DFT results

[DFT-PBE] TaWMo2 in #225: K_0 = 257 GPa
[SCAN] ZrTiN2 in #187, biaxially strained by -1.5% in the (0001) plane: V/N = 10.5 Å³ per atom
[r²SCAN+rVV10] β-silicon tetrabromide, uniaxial [001] strain of -1.5% (remark: doubtful): hole effective mass (harmonic mean over directions) = 2.782 m0
[DFT-PBE] SrAl4 in #139, ε = +3% along [001], all other strain components zero: nearest-neighbor distance averaged over all atoms = 2.849 Å, shortest Al nearest-neighbour distance = 2.692 Å, longest Al bond length in the first coordination shell = 2.716 Å